{"formula": "orthorhombic TiNi₃Si₄", "sg": "Pmc2₁", "case": "neutral silicon vacancy (V_Si) (site 4 of 4), 32-atom supercell, elemental reference states", "xc": "r2SCAN meta-GGA", "defect formation energy [eV]": 1.65}